MACE-MPA-0 (machine-learned potential) run on Y2PN2 (space group I4/mmm) finished: volume per atom = 17.7 Å³/atom
PBEsol run on MnNiGe (space group P6_3/mmc, no. 194), ferromagnetic alignment finished: volume per atom = 12.0 Å³/atom